First-principles data

Within r²SCAN, a (001)-oriented surface of tetragonal KPtIn3 (space group I4mm) (remark: on the second side of (001), next to In) is found to have a barrier to splitting gaseous H2 in r2SCAN of 0.59 eV, a transition-state energy for splitting H2 in r2SCAN of 0.59 eV and an energy of H2's fragments side by side in r2SCAN of 0.30 eV.
Within HSE06, Al2TeO6 (space group P42/mnm) is found to have a volume of 9.6 Å³/atom.
Within HSE06, monoclinic Ba3Si2As4 (space group C2/c) is found to have a net magnetic moment of 0.00 μB/atom.
Within the study of a defect (r2SCAN+rVV10, against HSE06's band edges), Bi on Te's site in MgTe (space group F-43m) is found to have a defect's formation energy in mid-gap, under the growth that favours it of 1.12 eV.
hexagonal Sr3SbBO3 (space group P6_3/mmc) was studied in r2SCAN+rVV10, where its net magnetic moment equals 0.00 μB/atom.
Within r²SCAN, orthorhombic dinickel germanide is found to have a formation energy of -0.26 eV/atom. Experiment gives Ni2Ge (Pnma) a formation enthalpy of -110.1 kJ/mol.
Within PBEsol, a (110)-oriented surface of cubic Sc6Ru7Al16 (space group Fm-3m) is found to have a surface energy of 1.85 J/m2.
Within rev-vdW-DF2, rhombohedral SnAsTe3 (space group R3m) is found to have a density of 6.44 g/cm³, an energy above competing phases of 30 meV/atom and a states at Fermi level of 0.55 per eV per atom.
Within r²SCAN, viitaniemiite (NaCaAl(PO4)(OH)F2) is found to have a shear modulus of 40 GPa and a Young's modulus of 101 GPa.
A neutral oxygen vacancy (V_O) in cubic HgGa2O4 (space group Fd-3m) was studied in r²SCAN, where its change of the net moment by a vacancy equals 0.00 μB.
Within r2SCAN+rVV10, monoclinic tin selenohypodiphosphate (Sn2P2Se6) (space group Pc) is found to have a net magnetic moment of 0.00 μB/atom.
The (20-21) surface of PdAuIn2 (space group P-3m1) was studied in RPBE, where its work function equals 3.85 eV.
tetragonal ZnBeTe2 (space group P-4m2) was studied in r²SCAN, where its formation energy equals -0.50 eV/atom.
Within r²SCAN, a (100)-oriented surface of monoclinic Ti8CN2 (space group C2/m) is found to have a work function of 3.67 eV.
orthorhombic TaAuBe (space group Cmcm) was studied in r²SCAN, where its bulk modulus equals 194 GPa.
The (11-1) surface of MnGa2F6 (space group C2/c) was studied in r²SCAN, where its surface energy equals 0.56 J/m2.
trigonal ordered Mg0.8Cd0.2S (space group P3m1) was studied in r²SCAN, where its electronic permittivity by r2SCAN equals 4.05.
cubic BaLa2O4 (space group Fd-3m) was studied in r²SCAN, where its bulk modulus equals 93 GPa.
Within r²SCAN, a (010)-oriented surface of orthorhombic Ba5Pd6 (space group Cmmm) is found to have an adsorption energy of H by r2SCAN of -0.56 eV, an adsorption energy of O by r2SCAN of -0.71 eV and an adsorption energy of H less that of O by r2SCAN of 0.15 eV.
Within the study of doping limits (r2SCAN, against HSE06's band edges), LaAsTe (space group Pnma) is found to have a n-type doping limit below the conduction-band bottom of -0.71 eV, a p-type doping limit above the valence-band top of -0.37 eV and a lower doping limit of -0.71 eV.
cubic ScNb31N32 (space group Pm-3m) was studied in PBEsol, where its density equals 8.33 g/cm³, its energy above competing phases equals 162 meV/atom and its states at Fermi level equals 0.48 per eV per atom.
1T-rhodium ditelluride was studied in r2SCAN+D4, where its bulk modulus equals 57 GPa.
Within r2SCAN+rVV10, a (010)-oriented surface of orthorhombic zinc tin nitride (space group Pna2_1) (atoms: as cut) is found to have a semilocal ionisation energy of 5.47 eV and a semilocal electron affinity of 4.95 eV.
Within r²SCAN, a (031)-oriented surface of orthorhombic ScNiCu (space group Imma) (ISPIN = 1) is found to have a work function of 3.59 eV.
Within HSE06, tetragonal Ra3Sn2O7 (space group I4/mmm) is found to have a calculated least direct gap of 3.32 eV.
Within HSE06, rhombohedral lithium metaarsenate (LiAsO3) (space group R3c) is found to have a formation energy of -1.46 eV/atom.
Within r²SCAN, tetragonal Ti4RuHg (space group P4/mmm) is found to have a shear modulus of 66 GPa and a Young's modulus of 169 GPa.
orthorhombic MgBe2Te3 (space group Cmc2_1) was studied in r²SCAN, where its formation energy equals -0.63 eV/atom.
monoclinic Ca4Nb2O9 (space group P2_1/c) was studied in HSE06, where its net magnetic moment equals 0.00 μB/atom.
Nb2MnFe3 (space group P63/mmc) was studied in PBEsol, where its formation energy equals -0.18 eV/atom.
Within r2SCAN+rVV10, SrCdO2 (space group R-3m) is found to have a formation energy of -2.16 eV/atom.
A (001)-oriented surface of tetragonal ordered Sc4.5In1.5N (space group P4/mmm) was studied in r2SCAN+rVV10, where its surface energy equals 1.41 J/m2.